With DFT-r2SCAN, we obtain for the H interstitial (H(i)) in tetragonal AlN2Ti (No. 141) (additional low-lying site, H in 1-fold N coordination, offset by 1.00 Å from the nearest unrelaxed N position) (remark: not checked against measurements) a relative energy (above r2SCAN's most stable site, which has H next to 2 Ti and 4 N and 2 Al; without zero-point energy) of 0.21 eV.